First-principles data

Si5C2Ge3 (R3m), at 6 GPa by r²SCAN => (V − V_0)/V_0 -5.286 %
ordered In₀.₂₅Ga₀.₂₅Al₀.₅Sb (P4̄m2, No. 115), at 2 GPa by r²SCAN => (V − V_0)/V_0 -3.475 %
1T-PdSe₂, at 2 GPa by r2SCAN+D3(BJ) => (V − V_0)/V_0 -2.938 %
wurtzite ZnSe (P63mc), at 3 GPa by PBEsol => (V − V_0)/V_0 -4.097 %
ordered PbS₀.₂₅Se₀.₅Te₀.₂₅ (R3m, No. 160), at 2 GPa by HSE06 => (V − V_0)/V_0 -3.635 %
TiSi₃C₄ (P4̄m2, No. 115), at 4 GPa by r²SCAN => (V − V_0)/V_0 -1.835 %
ordered Ba₀.₅Sr₀.₅HfO₃ (R3, No. 146), at 10 GPa by r²SCAN => (V − V_0)/V_0 -7.329 %
TiMnTe₄ (P3̄m1, No. 164), at 0.5 GPa by r2SCAN+rVV10 => (V − V_0)/V_0 -1.685 %
TlScF₆ (R3̄, No. 148), at 15 GPa by HSE06 => (V − V_0)/V_0 -31.38 %
NaBa4CuC2O10 (I-42m), at 12 GPa by r²SCAN => (V − V_0)/V_0 -11.05 %
Rb₂Cd₂F₄BrCl (I4mm, No. 107), at 2 GPa by PBEsol => (V − V_0)/V_0 -10.70 %
ordered Mg₀.₅Hg₀.₂₅Zn₀.₂₅S (P3m1, No. 156), at 4 GPa by r²SCAN => (V − V_0)/V_0 -5.521 %
Cu2Sb-type MnAlGe (P4/nmm), at 10 GPa by r²SCAN => (V − V_0)/V_0 -7.151 %
NbCo3Al2 (P4/mmm), at 10 GPa by r²SCAN => (V − V_0)/V_0 -4.300 %
ordered W₀.₇₅Mo₀.₂₅S₀.₇₅Se₁.₂₅ (P3m1, No. 156), at 1.5 GPa by r2SCAN+D3(BJ) => (V − V_0)/V_0 -2.932 %
HfSn₂S₆ (R3̄, No. 148), at 2 GPa by r2SCAN+D3(BJ) => (V − V_0)/V_0 -5.643 %